First-principles data

mitrofanovite Pt3Te4, iridium-on-platinum substitution (next to 3 Pt and 3 Te), 16.7% Ir-doped by MS-B86bl => density of states within about 0.4 eV of the Fermi energy 0.381 states/eV per atom
La3Ga2Ge4 (C2/m) by HISS => density of states within about 0.2 eV of the Fermi energy 0.327 states/eV per atom